DFT results

We ran r²SCAN on Na2InBS4 in I-4 and found that its electron effective mass m* is 0.35 m_e.
When Cd2LuSbO6 in C2/m is calculated with PBEsol+D3, the formation energy is -1.96 eV/atom.
We ran TM on WCo4NiSi9 in R3m (-3.6% uniaxial strain along [1-100]) and found that its density of states within about 0.4 eV of the Fermi energy is 0.339 states/eV per atom.
We ran rVV10 on C10H8N2 in P21/c (+3% uniaxial strain along [001], other dimensions held) and found that its energy relative to the unstrained structure is 0.373 meV/atom and its applied uniaxial stress (σ > 0 for tension) is 0.380 GPa.
When C8H18N2Te4 in C2/m is calculated with rev-vdW-DF2, the hole eff. mass (directional harmonic avg.) is 1.074 m_e.
We ran PET-OMAD-S (machine-learned potential) on AgScInAl in Pmmm and found that its softest optical mode frequency at q = 0 (negative if unstable) is 72.77 cm-1.
We ran rVV10 on C20H8Cl4N2 in P21/c (at 2 GPa) and found that its softest optical mode frequency at q = 0 (negative if unstable) is 32.50 cm-1.
We ran r²SCAN+D3(BJ) on LiAsO2 (lithium metaarsenite) in P4/nmm and found that its formation energy is -1.47 eV/atom.
When MnCo5Ga2 in I4/mmm is calculated with PBEsol, the formation energy is -0.11 eV/atom.
When OsNi6Cu in P4/mmm is calculated with MACE-MPA-0 (machine-learned potential), the stiffness matrix element C44 is 129.6 GPa, the ν_VRH is 0.299, the aggregate compressional wave velocity VP is 5.574 km s⁻¹, the transverse elastic wave velocity in the polycrystal is 2.987 km s⁻¹ and the θD from elastic constants is 440.1 K.
We ran PBEsol on MgCo2 in Fd-3m and found that its net spin moment is 0.95 μB/atom.
We ran PBEsol+DMFT on Co2Au2InSb in P-6m2 and found that its maximum long-time d-shell magnetic moment in the paramagnetic phase is 0.467 μ_B, its max. instantaneous d moment is 1.414 μ_B and its quasi-particle mass in units of the bare band mass is 1.675.